Simulation summary

Crystal; Symmetry; System; Functional; Result
Zr2TiTaS8; P-3m1, No. 164; -; r2SCAN+rVV10; density of states N(E) averaged over approximately E_F ± 0.4 eV 0.306 states/eV per atom
spinel MgTi2O4; -; -2.4% [111] uniaxial strain; r²SCAN; "density of states N(E) averaged over approximately E_F ± 0.4 eV 0.582 states/eV per atom; strain energy per atom 3.665 meV/atom; uniaxial normal stress (compression negative) -4.328 GPa"
Hf6PbAs2; P3, No. 143; in the unit cell of Hf6GeAs2; PBEsol; density of states N(E) averaged over approximately E_F ± 0.4 eV 0.462 states/eV per atom
CsTlRuBr6; P4/nmm, No. 129; -; N12; "density of states N(E) averaged over approximately E_F ± 0.4 eV 0.487 states/eV per atom; spin polarization ratio near the Fermi energy -76.65 %; largest single-site spin moment (m_max) 1.341 μ_B"